Simulation summary

Within r2SCAN-D4/SMD//B3LYP-D4, the reaction of aqueous OH⁻ and N(CH3)4⁺ with Si(SiH3)2(OH)-H that breaks its Si-H bond (a cluster representing silicon) (3 further explicit waters, etchant at 1 mol/L, its parts already together, associative path) (remark: this method missed its lab check; the change with temperature is unreliable; rough, as its top isn't a saddle) is found to have a log10 of the reaction rate per bond in 1/s from the Eyring equation at 80 °C with the preassociated etchant complex at 1 M of 3.7.